r²SCAN+D4 predicts that Se₃Ti (space group P2₁/m, #11) has an incompressibility of 35 GPa.
PBEsol predicts that InTi₂Zn (space group P4/mmm, #123) has an incompressibility of 115 GPa.
r2SCAN predicts that Mo15Se19 (space group P63/m) has an incompressibility of 36 GPa.
r²SCAN+U predicts that Ba₂O₂₂Ti₁₃ (space group Cc, #9) has an incompressibility of 156 GPa.
r2SCAN gives Ba₈IrO₂ (space group C2/m, #12) an incompressibility of 10 GPa.
r2SCAN predicts that Mn₃Zn₅ (space group Cmmm, #65) has an incompressibility of 91 GPa.
r²SCAN+rVV10 gives Ga₂Zr (space group Cmmm, #65) an incompressibility of 113 GPa.
r2SCAN gives Mn₇O₁₂Pb (space group Im3̄, #204) an incompressibility of 208 GPa.